crystal & symmetry & method & volume [Å³ per atom] \\
\hline
Pb₅C₂Ge₃ & Cm & HSE06 hybrid DFT & 25.7 \\